* YScZr2P4 in P2/m, No. 10: r²SCAN calculated bandgap energy 0.00 eV
* LiTlMnBr4 in I-4: HSE06 calculated bandgap energy 4.30 eV
* Ag5Au5Ga2 in C2/m, No. 12: r²SCAN calculated bandgap energy 0.00 eV
* KDy(SeO4)2 in P-3: r²SCAN (remark: 4f levels left out) calculated bandgap energy 4.78 eV
* Mg2CdO3 in P-3m1, No. 164: GW (G0W0 from r2SCAN) calculated bandgap energy 4.35 eV
* C22H24Er2O16 in P-1, No. 2: HSE06 (remark: 4f levels left out) calculated bandgap energy 4.52 eV
* LaAg2F6 in C2/m, No. 12: HSE06 calculated bandgap energy 0.00 eV
* CsTiSe3 in P-1, No. 2: r2SCAN+rVV10 calculated bandgap energy 0.94 eV